With PBEsol, we obtain for tetragonal AlNb₂O₆ [P4₂/mnm, #136] a highest magnetic moment on any atom of 0.19 μ_B, a magnetisation μ_0M of 0.00 T and an energy of the lowest non-ferromagnetic order relative to the ferromagnetic state of -13 meV per magnetic atom.